hybrid DFT (HSE06) predicts that Rb2Cu3RhF12 (R-3m, rhombohedral) has a calculated least direct gap of 1.36 eV.
DFT (r2SCAN) gives CaPtZn2 (Cmcm, orthorhombic) a nearest neighbours (Pt–Zn) of 2.61 Å and a nearest neighbours (Ca–Pt) of 2.89 Å.
r2SCAN+U+rVV10 gives TlCuMn2Cl8 (P-3) a mean Bader charge (Tl) of 0.80 e, a mean Bader charge (Cu) of 1.10 e, a mean Bader charge (Mn) of 1.44 e and a mean Bader charge (Cl) of -0.60 e.
r2SCAN+rVV10 predicts that Rb2MnP2S6 (P21/c, monoclinic) has a mean electron effective mass of 6.80 electron masses.
DFT (r2SCAN) gives LaYNi4Sn2 (P-6m2, hexagonal) a colour CIELAB (L*) of 74, a colour CIELAB (a*) of 1, a colour CIELAB (b*) of 7 and a colour CIELAB (C*) of 7.
DFT (r2SCAN) gives LaZn2Ga5 (Immm) an interband ε2 (0.5 eV) of 63, an interband ε2 (0.75 eV) of 75, an interband ε2 (1 eV) of 73, an interband ε2 (1.25 eV) of 70, an interband ε2 (1.5 eV) of 54 and an interband ε2 (2 eV) of 31.
r2SCAN+U+rVV10 predicts that KCu2HfBr8 (P-1, triclinic) has a band centre from the valence band top (filled shells, Br 4p) of -2.27 eV.
r2SCAN+rVV10 predicts that CsCuPuTe3 (Cmcm, orthorhombic) has a band centre from the valence band top (filled shells, Pu 5f) of -1.32 eV, an electrons per atom (filled shells, Te 5s) of 1.7, a band centre from the valence band top (filled shells, Te 5s) of -10.55 eV, an electrons per atom (filled shells, Te 5p) of 4.5 and a band centre from the valence band top (filled shells, Te 5p) of -2.02 eV.